First-principles data

According to HSE06 ΔSCF on r2SCAN+rVV10 geometries, a surface Si atom (bonded to 3 Si, and to O of the adsorbate; 2.0 Å below the adsorbate-free surface's top heavy atom) beside reacted MoO2Cl2 (turned into Cl3MoO2 (with Cl from the slab, on Si)) on Si(100)-(2×1), with one Cl on each dimer atom (coverage 0.85 per nm²) (remark: its lab check passed, but had no case like this; other products may be lower) has a Si 2p3/2 binding energy (referenced to the vacuum level of the adsorbate-free surface, calibrated to one measured line) of 105.92 eV and a ΔE_B(Si 2p3/2) relative to the substrate line of 0.85 eV.

At the r2SCAN ΔSCF on r2SCAN+rVV10 geometries level, a surface Si atom (bonded to 3 O, and to O of the adsorbate; 1.0 Å below the adsorbate-free surface's top heavy atom) beside reacted acetic acid (split into C2H3O2 (on Si) and H (on O)) on dried amorphous SiO2, with strained, exposed Si and 1.4 free OH per nm² (coverage 0.69 per nm²) (remark: its lab check passed, but had no case like this; one small patch, and a learned potential made the glass; the surface is metastable, as it has a lower form; other products may be lower) shows a Si 2p3/2 binding energy (referenced to the vacuum level of the adsorbate-free surface, calibrated to one measured line) of 109.58 eV, a ΔE_B(Si 2p3/2) relative to the substrate line of 0.77 eV, an initial-state contribution to the Si 2p3/2 core-level shift relative to the substrate peak of 0.72 eV and a Si 2p3/2 final-state shift vs. the substrate line of 0.05 eV.

According to PBEsol ΔSCF on r2SCAN+rVV10 geometries, a surface Si atom (bonded to 3 N, and to Cl of the adsorbate; 0.4 Å below the adsorbate-free surface's top heavy atom; one of 3 alike) beside intact adsorbed BCl3 on bare β-Si3N4(0001) (coverage 0.67 per nm²) (remark: its lab check passed, but had no case like this; the surface is metastable, as it has a lower form; at best metastable, as a reacted form is lower) has a Si 2p3/2 binding energy (referenced to the vacuum level of the adsorbate-free surface, calibrated to one measured line) of 107.41 eV and a ΔE_B(Si 2p3/2) relative to the substrate line of 0.69 eV.